Calculated properties

According to MACE-MPA-0 (machine-learned potential), monoclinic Sr<sub>2</sub>Ca<sub>2</sub>Mg<sub>2</sub>Sb<sub>2</sub>AsP (Cm) has a bulk modulus B of 38 GPa.
At the HSE06 level, tetragonal Cs<sub>2</sub>MgH<sub>4</sub> (I4/mmm) ((100)-plane biaxial strain: -2.4%) shows a theoretical minimum direct band gap of 4.243 eV.